r2SCAN+rVV10 shifted to the HSE06 gap predicts that NbCs2Br6 (#225) has a refractive index at long wavelengths of 2.08, an electronic permittivity of 4.31, a refractive index at 589 nm of 1.80, an onset of direct absorption at 1 per μm of 1.59 eV, a calculated onset above band gap of 0.16 eV and an onset of direct absorption at 10 per μm of 1.59 eV.